DFT results

| Compound | Space group | Case | Functional | Remark | Result |
|---|---|---|---|---|---|
| RuRhCo | I4mm | neutral Ru vacancy, 27-atom cell | DFT (r2SCAN) | doubtful | net spin magnetic moment per cell 21.39 Bohr magnetons |
| ordered GaP0.25As0.25Sb0.5 | Pmm2 | neutral antisite Ga on the P sublattice (Ga_P), supercell size: 32 atoms | DFT (r2SCAN) | doubtful | net spin magnetic moment per cell 0.296 Bohr magnetons; largest atomic spin magnetic moment 0.040 Bohr magnetons |
| Ti3Co5 | Pbam | neutral Ti vacancy (10-fold site), 32-atom cell | DFT-PBEsol | doubtful: two programs disagree under PBEsol | net spin magnetic moment per cell 5.037 Bohr magnetons |
| NbSe2Br2 | C2/m | substitutional P impurity at the Se site (P_Se) (site 1 of 2), substituted fraction x = 1/20 | r2SCAN+D3(BJ)-ATM | - | net spin magnetic moment per cell 1 Bohr magnetons; largest atomic spin magnetic moment 0.349 Bohr magnetons |
| GaAl6P4As3 | Imm2 | neutral antisite Ga on the P sublattice (Ga_P) (site 2 of 2), supercell size: 28 atoms | DFT (LDA) | doubtful | net spin magnetic moment per cell 0.164 Bohr magnetons; largest atomic spin magnetic moment 0.052 Bohr magnetons |
| CuInSiTe4 | I-4 | substitutional Co impurity at the Cu site (Co_Cu), substituted fraction x = 1/5 | GAM | - | net spin magnetic moment per cell 1.999 Bohr magnetons; largest atomic spin magnetic moment 1.765 Bohr magnetons |
| Na5CuO2Te | P4/mmm | neutral Na monovacancy (V_Na) (14-fold site), supercell size: 36 atoms | DFT (r2SCAN) | - | net spin magnetic moment per cell 1 Bohr magnetons; largest atomic spin magnetic moment 0.132 Bohr magnetons |
| ordered KCaP0.5As0.5 | P4mm | neutral H at an interstitial site (H_i), supercell size: 24 atoms | DFT (LDA) | - | net spin magnetic moment per cell 1 Bohr magnetons; largest atomic spin magnetic moment 0.290 Bohr magnetons |
| tricalcium tellurate (Ca3TeO6) | P21/c | substitutional As impurity at the O site (As_O) (site 2 of 3), substituted fraction x = 1/24 | DFT (r2SCAN) | - | net spin magnetic moment per cell 1 Bohr magnetons; largest atomic spin magnetic moment 0.414 Bohr magnetons |
| ordered Cs0.5Rb0.5LaO2 | P-6m2 | neutral Cs monovacancy (V_Cs), supercell size: 32 atoms | DFT-PBEsol | - | net spin magnetic moment per cell 0.997 Bohr magnetons; largest atomic spin magnetic moment 0.060 Bohr magnetons |
| LaIrO4 | P21/c | Co substituting for Ir, 1 in 4 | DFT (r2SCAN) | - | net spin magnetic moment per cell 0.018 Bohr magnetons; largest atomic spin magnetic moment 2.735 Bohr magnetons |
| AgMnBr3 | C2/m | neutral antisite Mn on the Ag sublattice (Mn_Ag), supercell size: 30 atoms | DFT-PBEsol | - | net spin magnetic moment per cell 34 Bohr magnetons; largest atomic spin magnetic moment 4.444 Bohr magnetons |